crystal, symmetry, functional, result, experiment
RhAs2 (rhodium diarsenide), P21/c, r2SCAN, mass per unit volume 8.01 g cm⁻³; formation energy ΔE_cp relative to the most competing phases -64 meV per atom; crystal binding energy relative to isolated atoms 4.28 eV atom⁻¹, "density = 8.127 g/cm³ (arsenopyrite, 298 K)"
SrPbIn2Ge8N14, P-4, r2SCAN, mass per unit volume 6.53 g cm⁻³; formation energy ΔE_cp relative to the most competing phases 64 meV per atom; crystal binding energy relative to isolated atoms 4.29 eV atom⁻¹, -
Ga2S3 (gallium(III) sulfide), P21, r²SCAN+rVV10, mass per unit volume 3.20 g cm⁻³; formation energy ΔE_cp relative to the most competing phases 26 meV per atom; crystal binding energy relative to isolated atoms 3.85 eV atom⁻¹, "Ga2S3 (Cc): density = 3.7 g/cm³, cohesive energy = 3.92 eV per atom (heats of formation)"
AgPtO3, C2/m, r2SCAN, mass per unit volume 7.88 g cm⁻³; crystal binding energy relative to isolated atoms 3.73 eV atom⁻¹; total DOS at the Fermi energy 0.076 per eV per atom, -
Cs2Ni3In5, P6/mmm, r²SCAN+rVV10, mass per unit volume 4.92 g cm⁻³; crystal binding energy relative to isolated atoms 3.16 eV atom⁻¹; total DOS at the Fermi energy 0.379 per eV per atom, -
SrO, P21/c, r2SCAN, mass per unit volume 4.76 g cm⁻³; formation energy ΔE_cp relative to the most competing phases 105 meV per atom; crystal binding energy relative to isolated atoms 5.19 eV atom⁻¹, "SrO (Fm-3m): cohesive energy = 5.19 eV per atom; SrO (rock salt, Fm-3m): density = 4.99 g/cm³ (300 K, X-ray density)"
Ta2CoNiGe2, Pmn21, r2SCAN, mass per unit volume 12.41 g cm⁻³; formation energy ΔE_cp relative to the most competing phases 64 meV per atom; crystal binding energy relative to isolated atoms 5.91 eV atom⁻¹; total DOS at the Fermi energy 0.39 per eV per atom, -
CoMnO2, R-3m, r2SCAN, mass per unit volume 6.02 g cm⁻³; formation energy ΔE_cp relative to the most competing phases 138 meV per atom; crystal binding energy relative to isolated atoms 4.89 eV atom⁻¹, -
Li3Zn4NbS8, P-4, r2SCAN, mass per unit volume 3.20 g cm⁻³; formation energy ΔE_cp relative to the most competing phases 37 meV per atom; crystal binding energy relative to isolated atoms 3.67 eV atom⁻¹, -
Pb2AlNbO6, Fm-3m, r2SCAN, mass per unit volume 8.66 g cm⁻³; formation energy ΔE_cp relative to the most competing phases 40 meV per atom; crystal binding energy relative to isolated atoms 5.61 eV atom⁻¹, -
LiZn2AlS4, Pmn21, r2SCAN, mass per unit volume 3.09 g cm⁻³; formation energy ΔE_cp relative to the most competing phases 5 meV per atom; crystal binding energy relative to isolated atoms 3.71 eV atom⁻¹, -
Na8Si(SO4)6, P-3, r²SCAN+rVV10, mass per unit volume 2.68 g cm⁻³; formation energy ΔE_cp relative to the most competing phases 32 meV per atom; crystal binding energy relative to isolated atoms 4.50 eV atom⁻¹, -
ordered Cd0.25Zn0.75Te, I-42m, r²SCAN+rVV10, mass per unit volume 5.74 g cm⁻³; formation energy ΔE_cp relative to the most competing phases 6 meV per atom; crystal binding energy relative to isolated atoms 2.57 eV atom⁻¹, -
TlNbF6, R-3, r²SCAN+rVV10, mass per unit volume 5.54 g cm⁻³; formation energy ΔE_cp relative to the most competing phases -46 meV per atom; crystal binding energy relative to isolated atoms 4.92 eV atom⁻¹, -
ThOTe (thorium oxytelluride), P4/nmm, r2SCAN, mass per unit volume 8.52 g cm⁻³; formation energy ΔE_cp relative to the most competing phases -92 meV per atom; crystal binding energy relative to isolated atoms 6.58 eV atom⁻¹, "density = 9.72 g/cm³ (PbFCl type, X-ray density, X-ray diffraction)"
Sc4P3, R-3m, r2SCAN, mass per unit volume 3.19 g cm⁻³; formation energy ΔE_cp relative to the most competing phases 72 meV per atom; crystal binding energy relative to isolated atoms 5.18 eV atom⁻¹; total DOS at the Fermi energy 0.31 per eV per atom, -
MgIn2SnSb4, P-42m, r²SCAN+rVV10, mass per unit volume 5.17 g cm⁻³; formation energy ΔE_cp relative to the most competing phases 20 meV per atom; crystal binding energy relative to isolated atoms 2.89 eV atom⁻¹, -
ordered In0.0625Ga0.9375As, P3m1, r2SCAN, mass per unit volume 5.30 g cm⁻³; formation energy ΔE_cp relative to the most competing phases 18 meV per atom; crystal binding energy relative to isolated atoms 3.27 eV atom⁻¹, -
MgCoPt2, P4/mmm, r2SCAN, mass per unit volume 13.64 g cm⁻³; formation energy ΔE_cp relative to the most competing phases 52 meV per atom; crystal binding energy relative to isolated atoms 4.95 eV atom⁻¹; total DOS at the Fermi energy 0.37 per eV per atom, -
Na2Lu4Si8PN17, P1, r2SCAN, mass per unit volume 5.46 g cm⁻³; formation energy ΔE_cp relative to the most competing phases 25 meV per atom; crystal binding energy relative to isolated atoms 5.82 eV atom⁻¹, -
W18CS35, P3m1, vdW-DF3-opt2, mass per unit volume 7.67 g cm⁻³; formation energy ΔE_cp relative to the most competing phases 47 meV per atom, -
CuPd2WTe4, P-42m, r²SCAN+rVV10, mass per unit volume 7.60 g cm⁻³; formation energy ΔE_cp relative to the most competing phases 112 meV per atom; crystal binding energy relative to isolated atoms 4.08 eV atom⁻¹; total DOS at the Fermi energy 0.68 per eV per atom, -
ordered W0.5Mo0.5Se2, Ama2, r²SCAN+rVV10, mass per unit volume 7.64 g cm⁻³, -
Cu7Al2O10, P-1, r²SCAN+U+rVV10, mass per unit volume 5.71 g cm⁻³; formation energy ΔE_cp relative to the most competing phases 49 meV per atom, -
ThPt3, P63/mmc, PBEsol, mass per unit volume 18.51 g cm⁻³; total DOS at the Fermi energy 0.31 per eV per atom, -
ScTe2, P-3m1, r²SCAN+rVV10, mass per unit volume 5.50 g cm⁻³; crystal binding energy relative to isolated atoms 4.12 eV atom⁻¹; total DOS at the Fermi energy 0.599 per eV per atom, -
Ge2Te3, R-3m, r²SCAN+D4, mass per unit volume 6.32 g cm⁻³; formation energy ΔE_cp relative to the most competing phases 53 meV per atom; total DOS at the Fermi energy 0.54 per eV per atom, -
RbCrTe2, R-3m, r²SCAN+rVV10, mass per unit volume 5.34 g cm⁻³; formation energy ΔE_cp relative to the most competing phases -25 meV per atom; crystal binding energy relative to isolated atoms 3.19 eV atom⁻¹, -
B33 ZrCu, -, r2SCAN, mass per unit volume 7.39 g cm⁻³; formation energy ΔE_cp relative to the most competing phases 31 meV per atom; crystal binding energy relative to isolated atoms 4.93 eV atom⁻¹; total DOS at the Fermi energy 0.89 per eV per atom, "ZrCu (amorphous, metallic glass): density = 7.33 g/cm³"
AlTi15O32, Cmmm, r2SCAN, mass per unit volume 4.21 g cm⁻³; formation energy ΔE_cp relative to the most competing phases 36 meV per atom; crystal binding energy relative to isolated atoms 6.68 eV atom⁻¹; total DOS at the Fermi energy 0.11 per eV per atom, -
YO (yttrium monoxide), P-3m1, r2SCAN, mass per unit volume 4.61 g cm⁻³; formation energy ΔE_cp relative to the most competing phases 77 meV per atom; crystal binding energy relative to isolated atoms 6.63 eV atom⁻¹, -
Ga2PBr3, I-42d, r2SCAN, mass per unit volume 4.05 g cm⁻³; formation energy ΔE_cp relative to the most competing phases 27 meV per atom; crystal binding energy relative to isolated atoms 2.95 eV atom⁻¹, -